Calculated properties

Task: estimate the r2SCAN+U result for Fe₃Ba₂HP₆O₂₂ in P1̄.
Answer: conduction-band density-of-states effective mass 19 m0, CB effective density of states at 300 K 2.1e+21 cm^-3, E(next same-spin CB) − E(lowest CB) 0.00 eV, hole mass 15 m0, valence band DOS mass 7.2 m0 and effective valence band density of states (300 K) 4.9e+20 cm^-3

Task: estimate the r2SCAN+rVV10 result for Sr₄Te₃S in P2/c.
Answer: Te 5s electron count per atom (filled states) 1.8, DOS-weighted average of E − E_VBM over occupied Te 5s states -9.74 eV, Te 5p electron count per atom (filled states) 5.4, DOS-weighted average of E − E_VBM over occupied Te 5p states -1.31 eV, S 3p electron count per atom (filled states) 5.4 and DOS-weighted average of E − E_VBM over occupied S 3p states -1.85 eV